First-principles data

Calculations on a single Pt adatom on 1.5% biaxially tensile-strained Cu(100) with GGA-PBEsol (remark: not checked against measurements) yield an E_d (hopping, easiest direction) of 1.071 eV and an activation energy for adatom exchange with a surface atom of 0.631 eV.